1. oxygen vacancy near the HfSiO4/Si(001) interface, 4.4 Å into the amorphous HfSiO4 from interface 2, the lower (001) face of Si against HfSiO4, at a site bonded to 1 Hf + 2 Si, Fermi level at the VBM of Si, against O2 molecules: HISS (remark: one site in one model; includes a wider rearrangement of the stack; not converged with the cell's size; not checked against measurements) E_form(q = 0) 5.37 eV
2. CH3O adsorbed on Mo(110) precovered with 1.1 PhMe per nm², simulation cell of 1.75 nm² in the surface plane: RPBE//rev-vdW-DF2 (remark: the same calculation in rev-vdW-DF2 missed its lab check on clean surfaces) ΔEf (vs. CH4(g), H2O(g), H2(g)) 0.41 eV
3. AlI4 adsorbed on Al/Cu-terminated η2-CuAl(001) (axes b < c < a): rev-vdW-DF2 (remark: this method missed its lab check; some starts fell apart, so it may be short-lived) formation energy referenced to solid Al and gas-phase HI and H2 -7.04 eV
4. O vacancy holding one H in amorphous In-W oxide (In:W = 5:1), mean over 3 sites with 4 In around the site, Fermi level at the conduction band minimum, against ½O2 and ½H2: HSE06 (remark: a learned potential made the glass; not checked against measurements; single trapped electrons weren't searched, and may be lower in hybrids) E_form, charge state +1 3.33 eV
5. substitutional N on the O site in amorphous In-Zn-O (In:Zn = 5:1), O site originally coordinated by three In at 2.04, 2.07 and 2.11 Å, Fermi level at the CBM, relative to ½N2 and ½O2: HISS (remark: a learned potential made the glass; not checked against measurements, and a related check on crystals missed; one site in one model; includes a lasting rearrangement of the glass) E_form, charge state -1 4.89 eV
6. chlorine interstitial close to the amorphous Al2O3/amorphous InGaZnO4 interface, 0.9 Å into the amorphous InGaZnO4 from interface 1, bonded to 1 Ga + 1 Zn at charge +1, bonded to 1 Ga + 1 Zn at charge -1, Fermi level at the VBM of amorphous InGaZnO4, against Cl2 molecules: HSE06 (remark: one site in one model; includes a wider rearrangement of the stack; the defect moves or rebonds away from this site; not converged with the cell's size; not checked against measurements) E_form(q = -1) 1.56 eV
7. Si vacancy near the interface of a Hf0.5Zr0.5O2/SiO2 stack on Si(001), upper Si(001)/SiO2 interface 1, 7.2 Å into the Si, site with 4 Si bonding partners, EF at the VBM of Si, against Si: r2SCAN (remark: one site in one model; not checked against measurements) E_form(q = -2) 4.89 eV
8. SiFN(CH3)2 adsorbed on Si-terminated Mo5Si3(110): optB88-vdW//rev-vdW-DF2 (remark: the same calculation in rev-vdW-DF2 missed its lab check) ΔE_form against gas-phase CH4, NH3, SiH4, HF and H2 -0.98 eV
9. HCO adsorbed on Rh(111) precovered with 2.5 Me-amd per nm², 1.57 nm² cell, Me-amd: N,N'-dimethylacetamidinate: RPBE//rev-vdW-DF2 (remark: the same calculation in rev-vdW-DF2 missed its lab check on clean surfaces) ΔEf (vs. CH4(g), H2O(g), H2(g)) 1.95 eV
10. oxygen interstitial close to the amorphous HfO2/amorphous In2O3 interface, 2.9 Å into the amorphous In2O3 from interface 2, bonded to 1 Hf + 2 In at charge +1, bonded to 4 In at charge -2, Fermi level at the VBM of amorphous In2O3, against O2 molecules: HSE06 (remark: one site in one model; not converged with the cell's size; not checked against measurements) E_form(q = -2) 4.76 eV
11. Ni(CH2CHCH2)Cp adsorbed on Al/Ni-terminated NiAl(110) precovered with 22.4 Ni per nm², 0.94 nm² cell: optB88-vdW//rev-vdW-DF2 (remark: the same calculation in rev-vdW-DF2 missed its lab check on clean surfaces) E_f relative to CpNi(allyl)(g) -3.33 eV
12. Hf(HF)(NH)F adsorbed on the Hf/N-terminated HfN(100) surface: RPBE//rev-vdW-DF2 (remark: the same calculation in rev-vdW-DF2 missed its lab check; some starts fell apart, so it may be short-lived) formation energy relative to Hf(s), HF(g), NH3(g) and H2(g) -2.82 eV